[PBEsol+DMFT] tetragonal hafnium niobium vanadium carbide HfNb2VC4 (space group I4/mmm), Va_{Hf} (q = 0), 32-atom cell: largest lasting moment of a d shell in the paramagnet = 0.208 μB, largest instantaneous moment of a d shell = 1.771 μB
[PBEsol+DMFT] Li2RuSnO6 (space group Pnn2), (100) surface, 7.4 Å film: largest lasting moment of a d shell in the paramagnet = 2.368 μB, largest instantaneous moment of a d shell = 2.686 μB
[PBEsol+DMFT] (110) tetragonal Ti-Co-Zn compound Ti2CoZn surface (space group P4/mmm), 4.2 Å film: largest lasting moment of a d shell in the paramagnet = 0.311 μB, largest instantaneous moment of a d shell = 1.724 μB, mass enhancement of the quasiparticles = 1.285
[PBEsol+DMFT] MgMnF4 (space group C2/c): largest lasting moment of a d shell in the paramagnet = 4.927 μB, largest instantaneous moment of a d shell = 4.934 μB
[PBEsol+DMFT] KNiAu3C6N6 (space group P312), Ge substituting for C, 1 in 12: largest lasting moment of a d shell in the paramagnet = 1.800 μB, largest instantaneous moment of a d shell = 1.872 μB
[PBEsol+DMFT] (010) orthorhombic niobium cobalt phosphide NbCoP surface (space group Pnma), 3.6 Å film: largest lasting moment of a d shell in the paramagnet = 0.151 μB, largest instantaneous moment of a d shell = 1.717 μB
[PBEsol+DMFT] Co2NiPt7Cu6 (space group P1): largest lasting moment of a d shell in the paramagnet = 1.373 μB, largest instantaneous moment of a d shell = 1.800 μB, mass enhancement of the quasiparticles = 2.251
[PBEsol+DMFT] orthorhombic tantalum iron arsenide TaFeAs (space group Pnma), tantalum-site vanadium, 1 in 8: largest lasting moment of a d shell in the paramagnet = 0.650 μB, largest instantaneous moment of a d shell = 2.020 μB
[PBEsol+DMFT] trigonal As2Ge2Te5 (space group P-3m1), Mo_{Ge}, 1 in 8: largest lasting moment of a d shell in the paramagnet = 2.689 μB, largest instantaneous moment of a d shell = 2.985 μB
[PBEsol+DMFT] (100) tetragonal Fe-Pt-Ni compound FePt4Ni3 surface (space group I4/mmm), 3.8 Å film: largest lasting moment of a d shell in the paramagnet = 2.995 μB, largest instantaneous moment of a d shell = 3.112 μB
[PBEsol+DMFT] rhombohedral Mn-Fe compound Mn3Fe4 (space group R3), Ru_{Fe} (site 2 of 2), 1 in 20: largest lasting moment of a d shell in the paramagnet = 3.239 μB, largest instantaneous moment of a d shell = 3.487 μB
[PBEsol+DMFT] rhombohedral thallium manganese tin chloride Tl2MnSnCl6 (space group R-3), In_{Mn}, 1 in 4 (remark: not the ground state): largest lasting moment of a d shell in the paramagnet = 4.848 μB, largest instantaneous moment of a d shell = 4.864 μB